First-principles data

Compound; Symmetry; Method; Result
C10H8Cl2Cu2N2; P2_1/c, monoclinic; r2SCAN+SOC; "VB spin splitting 0.00 meV; valence-band spin-splitting coefficient α 0.00 eV Å; conduction-band spin splitting Δc 0.00 meV; conduction band spin splitting parameter αc 0.00 eV Å"
ZnPdBr6; C2/m, monoclinic; r2SCAN+SOC; "VB spin splitting 0.00 meV; valence-band spin-splitting coefficient α 0.00 eV Å; conduction-band spin splitting Δc 0.00 meV; conduction band spin splitting parameter αc 0.00 eV Å"
CsRb2Bi; Fm-3m, cubic; r2SCAN+SOC; "VB spin splitting 0.00 meV; valence-band spin-splitting coefficient α 0.00 eV Å; conduction-band spin splitting Δc 0.00 meV; conduction band spin splitting parameter αc 0.00 eV Å"
Ba6Y2Al4O15; P2/c, monoclinic; r2SCAN+SOC; "VB spin splitting 0.00 meV; valence-band spin-splitting coefficient α 0.00 eV Å; conduction-band spin splitting Δc 0.00 meV; conduction band spin splitting parameter αc 0.00 eV Å"
RbAuSe2; P4/mbm, tetragonal; r2SCAN+SOC; "VB spin splitting 0.00 meV; valence-band spin-splitting coefficient α 0.00 eV Å; conduction-band spin splitting Δc 0.00 meV; conduction band spin splitting parameter αc 0.00 eV Å"
strontium oxide (SrO); P6_3/mmc, hexagonal; r2SCAN+SOC; "VB spin splitting 0.00 meV; valence-band spin-splitting coefficient α 0.00 eV Å; conduction-band spin splitting Δc 0.00 meV; conduction band spin splitting parameter αc 0.00 eV Å"
CsRbPbF6; P312, trigonal; r2SCAN+SOC; "VB spin splitting 34 meV; conduction-band spin splitting Δc 0.00 meV"
RbBeH3; P2_1/c, monoclinic; r2SCAN+SOC; "VB spin splitting 0.00 meV; valence-band spin-splitting coefficient α 0.00 eV Å; conduction-band spin splitting Δc 0.00 meV; conduction band spin splitting parameter αc 0.00 eV Å"
C13H11BrN2O; P-1; r2SCAN+SOC; "VB spin splitting 0.00 meV; valence-band spin-splitting coefficient α 0.00 eV Å; conduction-band spin splitting Δc 0.00 meV; conduction band spin splitting parameter αc 0.00 eV Å"
C20H14F2N2; P2_1/c, monoclinic; r2SCAN+SOC; "VB spin splitting 0.00 meV; valence-band spin-splitting coefficient α 0.00 eV Å; conduction-band spin splitting Δc 0.00 meV; conduction band spin splitting parameter αc 0.00 eV Å"
BaCdGeS4; Fdd2, orthorhombic; r2SCAN+SOC; "VB spin splitting 0.00 meV; conduction-band spin splitting Δc 0.00 meV"
CrAlP; I4mm, tetragonal; r2SCAN+SOC; "VB spin splitting 0.00 meV; valence-band spin-splitting coefficient α 0.13 eV Å; conduction-band spin splitting Δc 50 meV"
Ca3Ga3N5; P-1, triclinic; r2SCAN+SOC; "VB spin splitting 0.00 meV; valence-band spin-splitting coefficient α 0.00 eV Å; conduction-band spin splitting Δc 0.00 meV; conduction band spin splitting parameter αc 0.00 eV Å"
Ba2AgP; R-3m; r2SCAN+SOC; "VB spin splitting 0.00 meV; valence-band spin-splitting coefficient α 0.00 eV Å; conduction-band spin splitting Δc 0.00 meV; conduction band spin splitting parameter αc 0.00 eV Å"
SrAs2O6; C2/c, monoclinic; r2SCAN+SOC; "VB spin splitting 0.00 meV; valence-band spin-splitting coefficient α 0.00 eV Å; conduction-band spin splitting Δc 0.00 meV; conduction band spin splitting parameter αc 0.00 eV Å"
Al2AsS4; P4/nnc; r2SCAN+SOC; "VB spin splitting 0.00 meV; valence-band spin-splitting coefficient α 0.00 eV Å; conduction-band spin splitting Δc 0.00 meV; conduction band spin splitting parameter αc 0.00 eV Å"
CsRe3S4Br2; P2_1/c, monoclinic; r2SCAN+SOC; "VB spin splitting 0.00 meV; valence-band spin-splitting coefficient α 0.00 eV Å; conduction-band spin splitting Δc 0.00 meV; conduction band spin splitting parameter αc 0.00 eV Å"
AcAgS2; P-42_1m, tetragonal; r2SCAN+SOC; "VB spin splitting 0.00 meV; conduction-band spin splitting Δc 0.00 meV; conduction band spin splitting parameter αc 0.07 eV Å"
SrThF6; Fm-3m, cubic; r2SCAN+SOC; "VB spin splitting 0.00 meV; valence-band spin-splitting coefficient α 0.00 eV Å; conduction-band spin splitting Δc 0.00 meV; conduction band spin splitting parameter αc 0.00 eV Å"
RbSnClF2; Cm, monoclinic; r2SCAN+SOC; "VB spin splitting 18 meV; valence-band spin-splitting coefficient α 0.14 eV Å; conduction-band spin splitting Δc 16 meV; conduction band spin splitting parameter αc 0.28 eV Å"
SrAgSb; P6_3/mmc, hexagonal; r2SCAN+SOC; "VB spin splitting 0.00 meV; valence-band spin-splitting coefficient α 0.00 eV Å; conduction-band spin splitting Δc 0.00 meV; conduction band spin splitting parameter αc 0.00 eV Å"
Na3Sr3TcO8; R-3m; r2SCAN+SOC; "VB spin splitting 0.00 meV; valence-band spin-splitting coefficient α 0.00 eV Å; conduction-band split-off energy 0.15 eV; conduction-band spin splitting Δc 0.00 meV; conduction band spin splitting parameter αc 0.00 eV Å"
RbLiF3; P2_1/c, monoclinic; r2SCAN+SOC; "VB spin splitting 0.00 meV; valence-band spin-splitting coefficient α 0.00 eV Å; conduction-band spin splitting Δc 0.00 meV; conduction band spin splitting parameter αc 0.00 eV Å"
K3(SeO4)F; I4/mcm, tetragonal; r2SCAN+SOC; "VB spin splitting 0.00 meV; valence-band spin-splitting coefficient α 0.00 eV Å; conduction-band spin splitting Δc 0.00 meV; conduction band spin splitting parameter αc 0.00 eV Å"